First-principles data

rev-vdW-DF2 predicts that a tungsten atom occupying a titanium lattice site (site 1 of 2) in HfZrTi2Si8 (Pm, no. 6) (1 in every 4 substituted) has an electronic density of states near the Fermi level (within about 0.4 eV) of 0.371 states/eV per atom.
HSE06 predicts that a silicon atom occupying a phosphorus lattice site (site 2 of 3) in In6N2P3Sb (Pm, no. 6) (1 in every 6 substituted) has an electronic density of states near the Fermi level (within about 0.4 eV) of 0.129 states/eV per atom.
r2SCAN gives a neutral yttrium vacancy defect in YRhPt (Imma, no. 74) (calculated in a cell of 36 atoms) an electronic density of states near the Fermi level (within about 0.4 eV) of 0.693 states/eV per atom.
HSE12s gives W substituting for Ti (14-fold site) in Ti3MnRh2 (P4/mmm) (1 in 12) an electronic density of states near the Fermi level (within about 0.4 eV) of 0.510 states/eV per atom.